YZr2N3 in P-3m1
functional: r²SCAN-L
remark: doubtful: it includes the strain energy of another functional's geometry
E_f: -1.91 eV per atom

VRu3Si2 in P4/mmm
functional: OFR2
remark: doubtful: it includes the strain energy of another functional's geometry
E_f: -0.52 eV per atom

PbGeSn4S4TeSe in Cm
functional: PET-MAD-S 1.6 (machine-learned potential)
E_f: -0.38 eV per atom

Zr2TiS3Se3 in R3
functional: MS2
remark: doubtful: it includes the strain energy of another functional's geometry
E_f: -1.48 eV per atom

Hf4SnC2Se in P-6m2
functional: HSE06
remark: doubtful: it includes the strain energy of another functional's geometry
E_f: -1.07 eV per atom

Pd3AuP8 in R-3
functional: PET-OMAD-S (machine-learned potential)
E_f: -0.38 eV per atom

BaMgGe in P213
functional: PBEsol
E_f: -0.48 eV per atom

YSc2Ag3S6 in P31m
functional: PBEsol
E_f: -1.30 eV per atom